Computed values

[r²SCAN+rVV10] substrate-free HfO2 film with a thickness of 4 cation layers, cut parallel to the (011) plane of the polar Pca21 crystal, polar c axis, 1×2 supercell, 1 O²⁻ added to the positive surface and as many removed from the negative surface per 74 Å² cell, surfaces labeled by the as-cut polarization (remark: not checked against measurements; the film left that phase as it relaxed, and what it became depends on the search): cation layer 1 effective coordination number (layers numbered from the +P face) = 5.7, cation layer 2 effective coordination number (layers numbered from the +P face) = 6.2, cation layer 3 effective coordination number (layers numbered from the +P face) = 6.1, cation layer 4 effective coordination number (layers numbered from the +P face) = 5.1
[r²SCAN+rVV10] unsupported (211) nanosheet comprising 5 cationic layers of antipolar Pbca-Hf0.5Zr0.5O2, Miller indices referred to a 10.0 × 5.2 × 5.1 Å cell, alternating Hf and Zr planes, 8 H2O adsorbed per 90 Å² cell on each surface (remark: not checked against measurements; some molecules are loosely bound and turn easily; sensitive to the arrangement of H): effective coordination number (ECoN) of cation layer 1 from the higher-vacuum-level surface = 6.7, effective coordination number (ECoN) of cation layer 2 from the higher-vacuum-level surface = 6.8, effective coordination number (ECoN) of cation layer 3 from the higher-vacuum-level surface = 6.9, effective coordination number (ECoN) of cation layer 4 from the higher-vacuum-level surface = 6.8, effective coordination number (ECoN) of cation layer 5 from the higher-vacuum-level surface = 6.8
[r²SCAN+rVV10] a free-standing (010) film of 6 cation layers cut from polar orthorhombic (Pca21) ZrO2, polar axis c, with 2 × (O replaced by 2 F) on each face per 27 Å² cell (remark: not checked against measurements; it may have no barrier to the lower form; only metastable): effective coordination number (ECoN) of cation layer 1 from the higher-vacuum-level surface = 6.3, effective coordination number (ECoN) of cation layer 2 from the higher-vacuum-level surface = 6.8, effective coordination number (ECoN) of cation layer 3 from the higher-vacuum-level surface = 6.7, effective coordination number (ECoN) of cation layer 4 from the higher-vacuum-level surface = 6.7, effective coordination number (ECoN) of cation layer 5 from the higher-vacuum-level surface = 6.4, effective coordination number (ECoN) of cation layer 6 from the higher-vacuum-level surface = 6.6